Simulation summary

We ran PBEsol+DMFT on tetragonal HfVSb [I4/mmm] and found that its largest persistent d-electron local moment in the paramagnet is 0.253 Bohr magnetons, its largest instantaneous d-shell moment m_inst is 1.848 Bohr magnetons and its QP mass enhancement is 1.229. We ran SCAN+rVV10 on MgCu2SnSe4 [I-4] and found that its theoretical minimum direct energy gap is 0.178 eV. We ran rVV10 on trigonal Nb2Pt2Se5Te3 [P3m1] and found that its E_form is -0.42 eV atom⁻¹. We ran PET-OMAD-S (machine-learned potential) on trigonal In3N2Sb [P31m] (+2% [0001] uniaxial strain) and found that its total energy per atom referenced to zero strain is 3.366 meV per atom and its uniaxial tensile stress (negative in compression) is 2.460 GPa.